compound & space group & system & theory & result \\
\hline
Nb$_{5}$Zn & P4/mmm, #123 & - & MS-PBEl & ΔE$_{f}$ 0.07 eV per atom \\
Mn$_{2}$CuPdNi$_{2}$ & P4/mmm, #123 & at a pressure of 4 GPa & DFT (PBEsol) & magnetic moment 1.45 μ_B/atom \\